We ran PBEsol on HSE06 geometries on zirconium replacing aluminum complexed with hafnium replacing aluminum in AlN (charge 0, spin 1, about Cs symmetry, nucleus: Al with 4 N at 1.82 to 1.90 Å, 3.22 Å from the atom with the most spin, mean of 2 alike) (remark: the ground state is unsure; the isotropic part lacks core polarization) and found that its isotropic hyperfine parameter a for ²⁷Al is 14.9 MHz and its b(²⁷Al) = (A∥ − A_iso)/2 is 0.94 MHz.